{"compound": "rhombohedral Sr3MgPtO6", "space_group": "R-3c, no. 167", "method": "DFT-r2SCAN", "electronic contribution to the dielectric constant": 4.13, "ionic permittivity": 7.57, "refraction index": 2.03, "birefringence Δn": 0.057, "reflectance R (hν < Eg)": 0.116, "electronic polarizability [Å³ per formula unit]": 18.2}